Simulation summary

| Formula | Symmetry | System | Functional | Remark | Result |
|---|---|---|---|---|---|
| NiCuAg | Cmcm | - | EAM (force field) | - | compression modulus 117 GPa |
| BeTe | F-43m | (110) surface, 17.8 Å film | revPBE | - | conduction band minimum below the vacuum level 3.52 eV |
| L12 Fe3Ni | - | (111) surface plane, thickness t = 4.0 Å | vdW-DF | - | total magnetic moment per atom 2.16 μB/atom |
| ZrTiSe3Te | Pm | Hf substituting for Ti, 1 in 4 | SevenNet-0 (machine-learned potential) | doubtful: it includes the strain energy of another functional's geometry | substitution energy -0.58 eV |